DFT results

Compound, Symmetry, Method, Formation energy from the elements [eV atom⁻¹]
LiCdTeBr, Pmn21, r²SCAN, -1.07
Ni3Ga2Ge, P6/mmm, r²SCAN, -0.32
Sr3Sn2Se5, C2/m, r²SCAN+rVV10, -1.58
ZnBa2TeF4, "Pmn21, orthorhombic", r²SCAN, -3.23
Sn2Ir2Sb, "P63/mmc, hexagonal", r²SCAN, -0.25
NbAl6CuBa16Sb8S40, "Cm, monoclinic", HSEsol, -1.53
Cd4OHICl2F4, "R-3m, rhombohedral", HSE06+D3, -1.62
Ni2Co3La, "P6/mmm, hexagonal", r²SCAN, -0.04